DFT results

Within HSE06, Mg2Sn5S5Se2 (space group R3m) (-2.4% equibiaxial strain in (10-10)) is found to have an average DOS within approximately ±0.4 eV of the Fermi level of 0.037 states/eV per atom.
Cr3Hf2Ta3C8 (space group P2/m) (+1.5% uniaxial strain along [001]) was studied in PBEsol (remark: doubtful), where its average DOS within approximately ±0.4 eV of the Fermi level equals 0.499 states/eV per atom, its spin polarization near the Fermi level equals 32.07 % and its E(ε) − E(0) equals 3.148 meV per atom.
Within PBEsol, Hf3O5 (space group C2/c) (at the lattice parameters of Ti3O5) (remark: doubtful: the average over energy may be far from the value at the Fermi level itself, and can even change the other way) is found to have an average DOS within approximately ±0.4 eV of the Fermi level of 0.286 states/eV per atom.
Within PBEsol, MnN (space group I4/mmm) (+1% equibiaxial strain in (001)) is found to have an average DOS within approximately ±0.4 eV of the Fermi level of 0.516 states/eV per atom, a maximum spin magnetic moment on a single atom of 2.953 μ_B, a magnetocrystalline anisotropy energy (positive for an easy axis) of 0.020 meV per atom, a Ku of 0.379 MJ/m³, a μ_orb of the most magnetic element of -0.003 μ_B and an E(ε) − E(0) of 2.532 meV per atom. In the lab, unstrained MnN (θ, tetragonally distorted rocksalt, I4/mmm) shows an ordered moment of 3.3 μB (for Mn, 298 K, neutron powder diffraction).
Within r2SCAN, RuInO4 (space group P21/c) (+3% equibiaxial strain in (001)) (remark: doubtful: the average over energy may be far from the value at the Fermi level itself, and can even change the other way) is found to have an average DOS within approximately ±0.4 eV of the Fermi level of 0.185 states/eV per atom.
Within PBEsol, CeP5 (space group P21/m) is found to have an average DOS within approximately ±0.4 eV of the Fermi level of 1.453 states/eV per atom and a maximum spin magnetic moment on a single atom of 0.002 μ_B.
Ru3Ir2PdNi6 (space group Pmm2) was studied in PBEsol, where its average DOS within approximately ±0.4 eV of the Fermi level equals 1.565 states/eV per atom.
W3ZrS7Te (space group P3m1) was studied in LDA, where its average DOS within approximately ±0.4 eV of the Fermi level equals 0.151 states/eV per atom.
Mn3P (space group I-4) (uniaxial strain ∥ [001]: +1.6%) was studied in PBEsol (remark: doubtful), where its average DOS within approximately ±0.4 eV of the Fermi level equals 1.171 states/eV per atom, its maximum spin magnetic moment on a single atom equals 0.729 μ_B and its E(ε) − E(0) equals 2.930 meV per atom.
Within LDA, Pt3Ge (space group I4/mcm) (at 9 GPa) (remark: doubtful: the average over energy may be far from the value at the Fermi level itself, and can even change the other way) is found to have an average DOS within approximately ±0.4 eV of the Fermi level of 0.345 states/eV per atom.
Within rMS-RPBEl, Re2Pt2Se5Te3 (space group P3m1) is found to have an average DOS within approximately ±0.4 eV of the Fermi level of 0.530 states/eV per atom and a spin polarization near the Fermi level of 10.22 %.
Within LDA, Ni9GeSb2 (space group P4/mmm) (uniaxial strain ∥ [001]: -2%) is found to have an average DOS within approximately ±0.4 eV of the Fermi level of 0.683 states/eV per atom.
Ag3Rh3Ni6Al4 (space group Cm) was studied in PBEsol, where its average DOS within approximately ±0.4 eV of the Fermi level equals 0.895 states/eV per atom.
Within r2SCAN, MnFe14Si (space group Cmmm) is found to have an average DOS within approximately ±0.4 eV of the Fermi level of 0.686 states/eV per atom, a spin polarization near the Fermi level of -6.43 % and a maximum spin magnetic moment on a single atom of 2.537 μ_B.
Within SG4, Li7Nb12N24 (space group P-1) (on the lattice of Li7Nb12O24) is found to have an average DOS within approximately ±0.4 eV of the Fermi level of 0.265 states/eV per atom.
Zr2Fe3Co (space group P63/mmc) was studied in PBEsol, where its average DOS within approximately ±0.4 eV of the Fermi level equals 1.168 states/eV per atom, its spin polarization near the Fermi level equals -14.73 % and its maximum spin magnetic moment on a single atom equals 1.575 μ_B.